amorphous InZnO_x (In/Zn = 2/1), O atom (bonded to 2 In and 1 Zn; to 2 In and 2 Zn without the defect; 3.11 Å from the defect) at an O vacancy (charge +2; the missing O was bonded to 3 In; nearest metals In at 2.3 Å, In at 2.3 Å, In at 2.4 Å, Zn at 3.1 Å and In at 3.6 Å) by r2SCAN meta-GGA (remark: such values missed their lab check; a learned potential made the glass) => ¹⁷O quadrupolar coupling constant C_Q 3.64 MHz, asymmetry η_Q of the quadrupole coupling tensor 0.79
amorphous GaZnO_x (Ga/Zn = 1/1), O atom (bonded to 1 Ga and 2 Zn at 1.79 to 1.95 Å), pristine, quenched model 3 by LAK on r2SCAN geometries (remark: such values missed their lab check; a learned potential made the glass) => ¹⁷O quadrupolar coupling constant C_Q 3.82 MHz
amorphous In-Ga oxide (In:Ga = 2:1), O atom (neighbours Ga at 1.81 Å (which has 4 O), In at 2.05 Å (6 O), In at 2.08 Å (6 O); 3.52 Å from the defect) at an O vacancy (charge +2; the missing O was bonded to 2 In and 1 Ga; nearest metals Ga at 1.9 Å, In at 2.5 Å, In at 2.8 Å, In at 3.2 Å and In at 3.6 Å) by r2SCAN meta-GGA (remark: such values missed their lab check; a learned potential made the glass; includes a lasting rearrangement of the glass) => ¹⁷O quadrupolar coupling constant C_Q 4.60 MHz, asymmetry η_Q of the quadrupole coupling tensor 0.15
non-crystalline In–Ga–Zn oxide with [In]:[Ga]:[Zn] = 3:2:1, O atom (bonded to 3 In and 1 Ga; 3.24 Å from the defect) at an O vacancy (charge +2; the missing O was bonded to 3 In; nearest metals In at 2.0 Å, In at 2.3 Å, In at 2.4 Å, Ga at 3.1 Å and Ga at 3.4 Å) by r2SCAN meta-GGA (remark: such values missed their lab check; a learned potential made the glass) => ¹⁷O quadrupolar coupling constant C_Q 5.21 MHz, asymmetry η_Q of the quadrupole coupling tensor 0.29